Computed values

formula; case; functional; result
Hf(OiPr)4 adsorbed on bare Co(0001); coverage 0.68 per nm², intact; r²SCAN+rVV10; "surface distortion energy 0.55 eV; adsorbate distortion energy 1.94 eV; interaction energy between the deformed adsorbate and the deformed surface -5.05 eV; nonlocal dispersion contribution to the adsorption energy -1.41 eV"
elemental silicon-I; Crᵢ-B_Si complex, charge +1, spin 2, about Cs symmetry, nucleus: Si with 4 Si at 2.35 to 2.45 Å and 1 Cr at 2.50 Å, 2.5 Å from the atom with the most spin; PBEsol on HSE06 geometries; site spin magnetisation (Voronoi-cell integration) 0.118 electrons